crystal	space group	method	density of states within about 0.2 eV of the Fermi level [states/eV per atom]
PbSiGe₂	Cm, no. 8	r²SCAN	0.068